Simulation summary

## magnesium manganese tin germanide (MgMn$_6$Sn$_5$Ge) (P6mm, no. 183)
DFT-PBEsol results
computed E$_g$: 0.0 eV

## HfZrS2O2 (Cmmm)
DFT-PBE results
volume per atom: 17 Å³/atom

## Ta$_2$Co intermetallic (I4/mcm, no. 140), (101) surface, 7.7 Å film
DFT-PBE results
vacuum work function: 4.3 eV

## strontium lead titanium oxide (SrPbTi$_2$O$_6$) (P4mm, no. 99)
DFT-PBE results
computed E$_g$: 1.7 eV
measured: Pb0.5Sr0.5TiO3 (alloy): optical gap 3.55 eV (film)

## NbP (P-6m2), under +1.5% of biaxial strain in the (0001) plane
DFT-PBE results
mean density of states in a window of roughly ±0.4 eV centred on E$_F$: 0.327 states/eV per atom

## Ni$_2$Cu$_2$Al$_3$In intermetallic (I4mm, no. 107)
DFT-PBE results
volume per atom: 14 Å³/atom

## titanium tin selenide (TiSnSe$_4$) (P2/m, no. 10), 2D slab, 2 layers
DFT-PBE results
vacuum work function: 5.7 eV

## MnFePtNi intermetallic (P4mm, no. 99), (110) surface, 7.6 Å film
DFT-PBEsol results
vacuum work function: 4.7 eV